Simulation summary

RbCuGaSb2O8 in Pm, monoclinic by r²SCAN => largest local moment 0.70 μB, net magnetization 0.00 T, ferromagnetic stabilization energy relative to the lowest competing magnetic order -12 meV per magnetic atom
Li4CuGaSe4 (lithium copper gallium selenide) in P2_1/m, monoclinic by r²SCAN => ε∞ (r2SCAN) 5.85
MgSbF5 in P2_1/c, monoclinic by r²SCAN => volume 14 Å3/atom
Cu3Zr11N16 (copper zirconium nitride) in P-3m1, trigonal by a learned potential, on a structure that the potential relaxed and DFT didn't => V_MLIP (MLIP-relaxed geometry, not DFT-relaxed) 13.59 Å3/atom, MLIP formation energy (MLIP-relaxed structure, no DFT relaxation) -1.294 eV/atom, ML-potential decomposition energy (negative if stable, structure relaxed by the potential and not by DFT) 157 meV/atom